First-principles data

YScO2S (No. 99) was studied in r²SCAN, where its Bader partial charge averaged over Y sites equals 2.18 e, its Bader partial charge averaged over Sc sites equals 2.04 e, its Bader partial charge averaged over O sites equals -1.39 e and its Bader partial charge averaged over S sites equals -1.43 e. Within r²SCAN, HfTi3Mn4 (No. 123) is found to have a per-atom electron population of the occupied Hf(5d) states of 3.3, an E_F-referenced center of mass of the occupied Hf 5d partial DOS of -2.14 eV, a per-atom electron population of the occupied Ti(3d) states of 2.9, an E_F-referenced center of mass of the occupied Ti 3d partial DOS of -1.58 eV, a per-atom electron population of the occupied Mn(3d) states of 5.8 and an E_F-referenced center of mass of the occupied Mn 3d partial DOS of -2.25 eV. Within r²SCAN, TaAu (No. 129) is found to have an average volume of tantalum atoms by Bader partitioning of 16.3 Å3 and an average volume of gold atoms by Bader partitioning of 18.9 Å3. Within r²SCAN, Cu13Al3 (Amm2) is found to have a volume-specific absorption cross-section σ_abs/V of a small sphere in H₂O (400–700 nm) of 24 μm²/μm³ and a volume-specific absorption cross-section σ_abs/V of a small sphere in H₂O (700–1350 nm) of 1.1 μm²/μm³. Within r2SCAN shifted to the HSE06 gap, NaU3O5S3 (No. 189) is found to have a computed absorption threshold measured from the band-gap energy of 0.20 eV, an E_onset (direct absorption, α = 10/μm) of 2.17 eV and a η_max of an ideal 0.5 μm thick solar cell (direct transitions only) of 21.1 %. Sr6ZnGa (I4/mmm) was studied in r²SCAN, where its average volume of strontium atoms by Bader partitioning equals 38.7 Å3, its average volume of zinc atoms by Bader partitioning equals 49.1 Å3 and its average volume of gallium atoms by Bader partitioning equals 53.4 Å3. Within r²SCAN, CaY3Ag4 (No. 123) is found to have a CIELAB lightness L* of 71, a CIELAB a* of 10, a CIELAB yellow-blue coordinate b* of 5 and a C*_ab of 11. Within r²SCAN, CaPuIrO6 (No. 163) is found to have a net magnetization of 0.00 μB per atom.